LDA predicts that rhombohedral C₄F₆ (space group R3̄m) (at 4.5 GPa) has a calculated electronic band gap of 5.74 eV.
PBEsol gives orthorhombic Bi₄AuPd₅ (space group Immm) (+1.5% shear deformation between [010] and [001]) a DOS within ~0.2 eV of EF of 0.453 states/eV per atom, an E_strained − E_unstrained of 0.259 meV atom⁻¹ and a σ_shear of 0.260 GPa.
WC+SOC predicts that trigonal Ag₂CaS₂ (space group P3̄m1) has a calculated electronic band gap of 0.66 eV.
PBEsol gives tetragonal SnNi₅P (space group P4/mmm) an E_form of -0.42 eV per atom.
PBEsol predicts that NbMoRuCo (space group F-43m) (-2.4% uniaxial strain along [111]) has a DOS within ~0.2 eV of EF of 1.474 states/eV per atom, an avg. Fermi velocity vF of 1.882 10⁵ m/s, a spin polarisation in the vicinity of the Fermi level of -26.71 %, a largest local spin magnetic moment μ_spin of 0.340 μ_B, an E_strained − E_unstrained of 5.613 meV atom⁻¹ and a tension-positive uniaxial stress of -6.541 GPa.
GW (G0W0@HSE06) gives monoclinic Ge₄SeTe₃ (space group Pm) (uniaxial [100] strain of -1.6%) a calculated electronic band gap of 0.37 eV.
r2SCAN predicts that rhombohedral InCuGe₂O₆ (space group R3) has a DOS within ~0.2 eV of EF of 0.438 states/eV per atom.
SCAN predicts that tetragonal Al₂Pt (space group I4/mmm) has a DOS within ~0.2 eV of EF of 0.219 states/eV per atom and an avg. Fermi velocity vF of 9.787 10⁵ m/s.
LDA predicts that NaSbTe2 (space group Amm2) (P1 order with 50% unlike pairs) (remark: doubtful: it includes the strain energy of another functional's geometry) has an E_form of -0.44 eV per atom.
LDA (VWN) gives V5CuCo4 (space group P4/mmm) a DOS within ~0.2 eV of EF of 1.142 states/eV per atom.
PET-OMat-S (machine-learned potential) gives orthorhombic AlPt₂Mn (space group Cmmm) (remark: not the ground state) an E_form of -0.70 eV per atom.
SOGGA gives orthorhombic Al₅IrNiCo₂Ru (space group Amm2) (remark: doubtful: it includes the strain energy of another functional's geometry) an E_form of -0.69 eV per atom.